DFT results

r2SCAN molecular dynamics run on NH2- and NH-containing a-Si3N4 in a rearranged atomic configuration, one impact of a neutral 25 eV He atom, 0 K slab, normal-incidence trajectory whose line lies 1.12 Å from N 4.2 Å under the top and 0.41 Å from Si 5.2 Å under the top, taken at the projectile's force maximum (remark: the pseudopotentials make the closest collision's repulsion too low; one trajectory, not a mean; a learned potential made the glass) finished: projectile–nearest Si distance = 0.92 Å, depth of the incident particle beneath the highest host atom (negative when above) = 4.48 Å, kinetic energy of the projectile = 9.17 eV